Simulation summary

Formula & Symmetry & System & Functional & Result & measured \\
\hline
Te8S & No. 5 & - & PBEsol & a 7.361 Å; unit-cell parameter b 4.314 Å; c-axis lattice parameter 17.39 Å; ρ_calc 6.330 g/cc; mean NN distance 2.772 Å; lattice parameter β (conventional cell) 90.26 degrees & - \\
rock-salt gallium monoarsenide & - & - & PBEsol & a 5.302 Å; ρ_calc 6.445 g/cc; mean NN distance 2.651 Å; mean interatomic distance between gallium and its 6 nearest neighbouring atoms 2.651 Å & GaAs (F-43m): density = 5.32 g/cm³ (semi-insulating) \\
InAlS3 & R32 & Hg substituting for Al, 1 in 6 & PBEsol & a 6.331 Å; c-axis lattice parameter 17.16 Å; average distance from the dopant site to its 6 nearest neighbors 2.862 Å; relative change in volume per atom 2.145 % & - \\
ordered Mg0.5Zn0.5O & No. 123 & - & PBEsol & a 3.004 Å; c-axis lattice parameter 4.238 Å; ρ_calc 5.283 g/cc; mean NN distance 2.119 Å; minimum interatomic distance 2.119 Å & - \\
lithium aluminum disulfide (LiAlS2) & No. 156 & Cd atom occupying an Al lattice site, 1 in 9 & PBEsol & a 3.759 Å; c-axis lattice parameter 6.520 Å; average distance from the dopant site to its 4 nearest neighbors 2.548 Å; relative change in volume per atom 1.226 % & - \\
Heusler LiPd2Ge & No. 225 & Al atom occupying a Ge lattice site, 12.5% Al & r2SCAN & a 6.022 Å; average distance from the dopant site to its 8 nearest neighbors 2.601 Å; relative change in volume per atom -0.266 % & - \\
D03 triiron aluminide & - & - & PBE & a 5.757 Å; ρ_calc 6.770 g/cc; mean NN distance 2.493 Å; minimum interatomic distance 2.493 Å & a = 5.793 Å (D03, XRD), density = 6.7 g/cm³ \\
zinc indium aluminum oxide Zn3InAlO6 & No. 160 & Cl atom occupying an O lattice site (site 3 of 6), 16.7% Cl & PBEsol & a 3.256 Å; c-axis lattice parameter 46.69 Å; average distance from the dopant site to its 4 nearest neighbors 2.593 Å; relative change in volume per atom 13.06 % & - \\